{"compound": "CuGaBr4", "space_group": "C2, #5", "method": "r²SCAN+D4", "mean electronic relative permittivity": 3.808, "long-wavelength refractive index (mean over directions)": 1.951}
{"compound": "Cs5AuO2Te", "space_group": "P4/mmm, #123", "method": "r²SCAN", "formation energy [eV per atom]": -1.2}
{"compound": "Sb2O2Se", "space_group": "I4/mmm, #139", "method": "MACE-MPA-0 (machine-learned potential)", "elastic constant C11 [GPa]": 134.4, "elastic constant C12 [GPa]": 86.78, "elastic constant C13 [GPa]": 43.63, "elastic constant C33 [GPa]": 126.9, "elastic constant C44 [GPa]": -19.30}
{"compound": "TaAlCo4", "space_group": "F-43m, #216", "method": "r²SCAN", "density [g/cm³]": 10.38, "mean distance to the nearest neighbour [Å]": 2.441, "lattice constant a [Å]": 6.571, "mean distance from the Al site to its 16 nearest neighbours [Å]": 2.753}
{"compound": "Ag4Al3", "space_group": "Immm, #71", "system": "-2% (001) biaxial strain", "method": "BEEF-vdW", "volume [Å³ per atom]": 17}
{"compound": "HfTeH2", "space_group": "R-3m, #166", "system": "using the HfSeH2 cell parameters", "method": "PET-OMAD-S+D3(BJ) (machine-learned potential)", "lowest optical phonon at the zone centre (negative if imaginary) [cm⁻¹]": 60.79}
{"compound": "BaNi2P2", "space_group": "I4/mmm", "system": "at 3 GPa", "method": "PBEsol+DMFT", "largest lasting moment of a d shell in the paramagnet [μB]": 0.061, "largest instantaneous moment of a d shell [μB]": 1.008, "mass enhancement of the quasiparticles": 1.179}
{"compound": "Ti3MoCuNi", "space_group": "I4/mmm, #139", "system": "+1% (110) biaxial strain", "method": "CHGNet 0.3.0 (machine-learned potential)", "energy relative to the unstrained cell [meV/atom]": 0.870, "mean in-plane stress, positive in tension [GPa]": 0.963}
{"compound": "Ge2SSe3", "space_group": "Cm, #8", "system": "-2.4% (001) biaxial strain", "method": "HSE06+D3(BJ)", "lowest optical phonon at the zone centre (negative if imaginary) [cm⁻¹]": 69.37}
{"compound": "NaLiTe", "space_group": "P4/nmm, #129", "method": "MACE-MPA-0 (machine-learned potential)", "lowest optical phonon at the zone centre (negative if imaginary) [cm⁻¹]": 66.73}
{"compound": "MoSi2-type Ti2Zn", "space_group": "I4/mmm, #139", "method": "GGA-PBEsol", "lowest optical phonon at the zone centre (negative if imaginary) [cm⁻¹]": 191.9, "resistivity from phonons at 300 K (in the basal plane) [μΩ cm]": 47.60, "resistivity from phonons at 300 K (along c) [μΩ cm]": 51.28, "electron-phonon coupling constant λ": 0.673, "electrons' mean free path at 300 K [nm]": 2.279}
{"compound": "thortveitite-type Y2Si2O7", "system": "+0.75% (100) biaxial strain", "method": "r²SCAN", "remark": "without LO-TO splitting", "highest zone-center phonon [cm⁻¹]": 1085}
{"compound": "ScGaAlN3", "space_group": "Imm2, #44", "system": "under uniaxial strain of -1.5% in the [010] direction", "method": "SCAN+rVV10", "volume [Å³ per atom]": 10}
{"compound": "AuCu6Zn", "space_group": "P4/mmm, #123", "method": "r²SCAN", "phonon-limited resistivity at 300 K [μΩ cm]": 4}
{"compound": "Sn3STe5", "space_group": "R3, #146", "method": "rVV10", "density of states within about 0.4 eV of the Fermi level [states/eV per atom]": 0.598, "highest zone-centre vibration of the computed cell [cm⁻¹]": 192.8}
{"compound": "CuGeSbTe", "space_group": "R3m, #160", "method": "HSE12s", "volume [Å³ per atom]": 27}